Simulation summary

Compound; Symmetry; System; Functional; Remark; Result
magnesium palladium arsenide Mg3Pd3As4; P-43m; +1.6% strain along [111], no Poisson relaxation; PBEsol; -; "electronic density of states near the Fermi level (within about 0.2 eV) 0.539 states/eV per atom; elastic strain energy 1.677 meV/atom; uniaxial stress (tension positive) 1.634 GPa"
ordered Ni2Ge0.5Si0.5; P-6m2; -; PBE; -; electronic density of states near the Fermi level (within about 0.2 eV) 0.597 states/eV per atom
rock-salt zirconium nitride; -; +0.75% [001] uniaxial strain; revPBE; -; "electronic density of states near the Fermi level (within about 0.2 eV) 0.345 states/eV per atom; mean Fermi velocity ⟨v_F⟩ 9.872 10⁵ m/s; elastic strain energy 0.971 meV/atom; uniaxial stress (tension positive) 3.388 GPa"
rutile iridium oxide; -; -1% [001] uniaxial strain; WC; -; electronic density of states near the Fermi level (within about 0.2 eV) 0.479 states/eV per atom
CuAl intermetallic; P4/mmm; at the lattice parameters of TiAl; PBE+rVV10L; -; electronic density of states near the Fermi level (within about 0.2 eV) 0.425 states/eV per atom
hafnium niobium tungsten carbide HfNb3WC5; R3m; (0001) plane strained biaxially by -1%; PBEsol; -; "electronic density of states near the Fermi level (within about 0.2 eV) 0.312 states/eV per atom; elastic strain energy 4.393 meV/atom; direction-averaged in-plane stress σ_ip (positive for tension) -6.208 GPa"
Ru2Ni2SiGe; P3m1; -; PBE; -; electronic density of states near the Fermi level (within about 0.2 eV) 0.729 states/eV per atom
γ-TiCu; -; -; WC; -; "electronic density of states near the Fermi level (within about 0.2 eV) 0.596 states/eV per atom; mean Fermi velocity ⟨v_F⟩ 3.838 10⁵ m/s"
chromium molybdenum nitride CrMoN2; P-3m1; (11-20)-plane biaxial strain: -2.25%, cell clamped out of plane; PBE; doubtful; "electronic density of states near the Fermi level (within about 0.2 eV) 0.642 states/eV per atom; mean Fermi velocity ⟨v_F⟩ 4.524 10⁵ m/s; elastic strain energy 27.52 meV/atom; direction-averaged in-plane stress σ_ip (positive for tension) -22.36 GPa"
NbWGeSi3; Cm; at 2 GPa; PBE; -; electronic density of states near the Fermi level (within about 0.2 eV) 0.257 states/eV per atom
zirconium molybdenum sulfide ZrMoS4; -; free-standing 2D crystal; PBEsol; -; electronic density of states near the Fermi level (within about 0.2 eV) 0.604 states/eV per atom
tungsten phosphide; P63mc; -; PBE; -; "electronic density of states near the Fermi level (within about 0.2 eV) 0.660 states/eV per atom; mean Fermi velocity ⟨v_F⟩ 4.384 10⁵ m/s"